YTaBr7Cl (space group P1) | PBE+D3(BJ) | cell volume per atom: 32.0 Å^3/atom
monoclinic Ba2LaNbO6 (space group C2/m), -3% biaxial (100) strain at constant perpendicular cell length | PBEsol (remark: doubtful) | E_strained − E_unstrained: 33.02 meV/atom
rhombohedral ordered Mg0.5Zn0.5O (space group R3m), -1.2% (0001) biaxial strain | PBEsol | cell volume per atom: 11.7 Å^3/atom
trigonal Cu2GaAlO4 (space group P-3m1) | PBE | formation energy per atom: -1.66 eV atom⁻¹
tetragonal Fe2Co3Pt7Ni2 (space group P4mm) | SevenNet-0 (machine-learned potential) (remark: without LO-TO splitting) | maximum zone-center phonon frequency (no LO-TO splitting): 273 cm^-1
Ba2ZrSnO6 (space group P4/mmm) | r2SCAN | hole conductivity effective mass (directional harmonic mean): 1.292 m0
rocksalt MgO | HSE06 | calculated minimum direct band gap: 6.585 eV; vs experimental value: band gap = 7.8 eV (magnesia)
tetragonal ordered In0.2Ga0.8P (space group I-4m2) | r2SCAN | hole conductivity effective mass (directional harmonic mean): 0.235 m0
rhombohedral Ni3Pb2S2 (space group R-3m), +3% biaxial (0001) strain at constant perpendicular cell length | PBEsol | E_strained − E_unstrained: 13.49 meV/atom | half-trace of the in-plane stress tensor (compression negative): 3.998 GPa
grattarolaite (Fe3PO7) (space group R3m) | PBE | formation energy per atom: -1.48 eV atom⁻¹
hexagonal YAlO3 (space group P6_3/mmc), +4.5% (11-20) biaxial strain | PBE | E_strained − E_unstrained: 39.50 meV/atom | half-trace of the in-plane stress tensor (compression negative): 11.63 GPa
B2 IrGa, in the IrAl lattice | SevenNet-0 (machine-learned potential) | longitudinal wave speed c_L in a polycrystal: 4.279 km s⁻¹ | transverse sound velocity v_t of the polycrystalline aggregate: 1.335 km s⁻¹ | Debye temperature Θ_D from the average sound velocity: 188.9 K
rhombohedral ordered Ge0.5Si2.5N4 (space group R-3m) | r2SCAN (remark: without LO-TO splitting) | maximum zone-center phonon frequency (no LO-TO splitting): 955 cm^-1
Ga4NPAs2 (space group P-42m), Imm2 order with 100% unlike pairs | PBEsol | D_calc: 5.241 g cm⁻³ | nearest-neighbor distance averaged over all atoms: 2.184 Å | length of lattice vector a: 5.305 Å | lattice parameter c: 5.333 Å
3R-GaSe, +2% biaxial (0001) strain at constant perpendicular cell length | PBE+D3(BJ) (remark: without LO-TO splitting) | maximum zone-center phonon frequency (no LO-TO splitting): 300 cm^-1; vs experimental value: unstrained GaSe (γ, R3m): highest zone-centre phonon = 307.4 cm⁻¹ (single crystal, 298 K, A1 mode, Raman scattering)
trigonal ordered GaSe0.625S0.375 (space group P3m1), +1% (0001) biaxial strain | r2SCAN+D3(BJ) | E_strained − E_unstrained: 1.918 meV/atom | half-trace of the in-plane stress tensor (compression negative): 1.287 GPa